Q: What does PBEsol give for a neutral Br-on-Cl antisite in Rb2HfClBr5 [I4mm] (36-atom cell, from the pure elements)?
A: The E_form is 0.39 eV.